DFT results

compound	space group	theory	net moment μ_net not counting the erbium 4f electrons [μB per formula unit]
CeEr2YN4	P2/m	r²SCAN	0.00